We ran DFT-LDA on MgYAgAu in I4/mmm (remark: doubtful: it includes the strain energy of another functional's geometry) and found that its E_mix (ref. MgYAu2 and MgYAg2, both P4/mmm) is -11.20 meV/atom.